r²SCAN gives V (space group Im-3m) (in tension along [111], other stresses relaxed) (remark: past the first instability in r2SCAN) a shortest interatomic distance d(V–V) at the highest stress for pairs that were neighbours before straining of 2.5 angstrom and a longest V–V bond length at peak stress (bonds as defined in the unstrained crystal) of 3.55 angstrom.